When a dilute In solute in ScNiSn in P-62m is calculated with r2SCAN meta-GGA (remark: it replaces Sn), the solution energy at the solubility limit is 0.00 eV and the solute-induced volume change is 0.0 Å³ per solute atom.
We ran r2SCAN meta-GGA on a dilute Ca solute in L12 Cu₃Au in Pm-3m (remark: it replaces Cu) and found that its solution energy at the solubility limit is 2.30 eV and its solute-induced volume change is 14.1 Å³ per solute atom.
We ran r2SCAN meta-GGA on a dilute Mn solute in TaPd in P4/nmm (remark: it replaces Ta) and found that its solution energy at the solubility limit is 0.67 eV, its solute-induced volume change is -2.4 Å³ per solute atom and its solute magnetic moment is 4.0 μB.
When dilute B at the Ge position (BGe) in MnP-type NiGe is calculated with r2SCAN meta-GGA, the solution energy at the solubility limit is 1.15 eV and the solute-induced volume change is -7.7 Å³ per solute atom.
When a dilute Ag solute in ThRu₂Si₂ in I4/mmm is calculated with r2SCAN meta-GGA (remark: it replaces Ru), the solution energy at the solubility limit is 0.75 eV and the solute-induced volume change is 2.5 Å³ per solute atom.
We ran r2SCAN meta-GGA on a dilute Sn solute in CoPd in Cmcm (remark: it replaces Co) and found that its solution energy at the solubility limit is 1.58 eV and its solute-induced volume change is 9.1 Å³ per solute atom.
When a dilute La solute in PrRhIn₅ in P4/mmm is calculated with r2SCAN meta-GGA (remark: it replaces Pr), the solution energy at the solubility limit is 0.00 eV and the solute-induced volume change is 3.3 Å³ per solute atom.
We ran r2SCAN meta-GGA on a dilute Cu solute in hexagonal MnPtGa in P63/mmc (remark: it replaces Pt) and found that its solution energy at the solubility limit is 0.07 eV and its solute-induced volume change is -3.1 Å³ per solute atom.
We ran r2SCAN meta-GGA on a dilute Al solute in V₂IrB₂ in Pnnm (remark: it replaces Ir) and found that its solution energy at the solubility limit is 1.50 eV and its solute-induced volume change is -0.9 Å³ per solute atom.
When a dilute Al solute in Cu3Au-type TiPt₃ is calculated with r2SCAN meta-GGA (remark: it replaces Ti), the solution energy at the solubility limit is -0.12 eV and the solute-induced volume change is -1.4 Å³ per solute atom.
When dilute B at the N position (BN) in AlTiN₂ in P4/mmm is calculated with r2SCAN meta-GGA, the solution energy at the solubility limit is 1.04 eV and the solute-induced volume change is 3.9 Å³ per solute atom.
We ran r2SCAN meta-GGA on a dilute Zr solute in CaGa₄ in C2/m (remark: it replaces Ga) and found that its solution energy at the solubility limit is 1.80 eV and its solute-induced volume change is 12.9 Å³ per solute atom.
When dilute Nb at the Al position (NbAl) in AlB₂ in P6/mmm is calculated with r2SCAN meta-GGA, the solution energy at the solubility limit is 0.67 eV and the solute-induced volume change is 2.0 Å³ per solute atom.
When a dilute Ir solute in WC-type MoN in P-6m2 is calculated with r2SCAN meta-GGA (remark: it replaces Mo), the solution energy at the solubility limit is 3.46 eV and the solute-induced volume change is 3.4 Å³ per solute atom.
We ran r2SCAN meta-GGA on a dilute Sn solute in D03 FeCo₃ (remark: it replaces Co) and found that its solution energy at the solubility limit is 0.68 eV and its solute-induced volume change is 8.9 Å³ per solute atom.
We ran r2SCAN meta-GGA on a dilute Si solute in YNi2Al3 in P6/mmm (remark: it replaces Al) and found that its solution energy at the solubility limit is 0.38 eV and its solute-induced volume change is -3.9 Å³ per solute atom.
We ran r2SCAN+rVV10 on a dilute Cu solute in In₈SbAs₇ in F-43m (remark: it replaces In) and found that its solution energy at the solubility limit is 1.29 eV and its solute-induced volume change is -21.0 Å³ per solute atom.
When a dilute Nb solute in CsCl-type ScAu is calculated with r2SCAN meta-GGA (remark: it replaces Sc), the solution energy at the solubility limit is 0.91 eV, the solute-induced volume change is -3.7 Å³ per solute atom and the solute magnetic moment is 1.5 μB.
When a dilute Mg solute in D88 Ti₅Si₃ is calculated with r2SCAN meta-GGA (remark: it replaces Ti), the solution energy at the solubility limit is 0.72 eV and the solute-induced volume change is 3.1 Å³ per solute atom.
When a dilute Ta solute in NiPd₃Si₄ in P2₁/m is calculated with r2SCAN meta-GGA (remark: it replaces Pd), the solution energy at the solubility limit is 1.38 eV and the solute-induced volume change is 4.0 Å³ per solute atom.
When a dilute Al solute in rocksalt TaC in Fm-3m is calculated with r2SCAN meta-GGA (remark: it replaces Ta), the solution energy at the solubility limit is 0.48 eV and the solute-induced volume change is -2.8 Å³ per solute atom.
We ran r2SCAN meta-GGA on a dilute Si solute in YB₄ in P4/mbm (remark: it replaces B) and found that its solution energy at the solubility limit is 0.86 eV and its solute-induced volume change is 10.8 Å³ per solute atom.
We ran r2SCAN meta-GGA on a dilute Cu solute in marcasite-type CoSe₂ (remark: it replaces Co) and found that its solution energy at the solubility limit is 0.33 eV, its solute-induced volume change is 5.6 Å³ per solute atom and its solute magnetic moment is -0.2 μB.
When a dilute Cu solute in Pt₂Sn₃ in P6₃/mmc is calculated with r2SCAN meta-GGA (remark: it replaces Pt), the solution energy at the solubility limit is 0.22 eV and the solute-induced volume change is -2.5 Å³ per solute atom.
We ran r2SCAN+rVV10 on a dilute Cr solute in 1T-VSe2 in P-3m1 (remark: it replaces V) and found that its solution energy at the solubility limit is 0.10 eV, its solute-induced volume change is -2.8 Å³ per solute atom and its solute magnetic moment is -2.6 μB.
When a dilute Mg solute in BaNi₂Si in Pmmn is calculated with r2SCAN meta-GGA (remark: it replaces Si), the solution energy at the solubility limit is 1.01 eV and the solute-induced volume change is 9.3 Å³ per solute atom.
When a dilute S solute in NbAs in I4₁md is calculated with r2SCAN meta-GGA (remark: it replaces As), the solution energy at the solubility limit is 0.15 eV and the solute-induced volume change is -3.9 Å³ per solute atom.
We ran r2SCAN meta-GGA on a dilute Ga solute in orthorhombic Cu2GeSe3 in Imm2 (remark: it replaces Ge) and found that its solution energy at the solubility limit is 0.00 eV and its solute-induced volume change is -2.7 Å³ per solute atom.
When a dilute Cu solute in Y₅Ru₂ in C2/c is calculated with r2SCAN meta-GGA (remark: it replaces Ru), the solution energy at the solubility limit is 0.21 eV and the solute-induced volume change is 2.2 Å³ per solute atom.
When dilute O at the N position (O_N) in Ti₃VN₄ in Pm-3m is calculated with r2SCAN meta-GGA, the solution energy at the solubility limit is 0.25 eV and the solute-induced volume change is 1.1 Å³ per solute atom.
When a dilute Hf solute in Ti₃Cu₃O in Fd-3m is calculated with r2SCAN meta-GGA (remark: it replaces Ti), the solution energy at the solubility limit is 0.73 eV and the solute-induced volume change is 4.6 Å³ per solute atom.
We ran r2SCAN meta-GGA on a dilute Mo solute in Zr5Te4 in I4/m (remark: it replaces Zr) and found that its solution energy at the solubility limit is 0.75 eV and its solute-induced volume change is -8.2 Å³ per solute atom.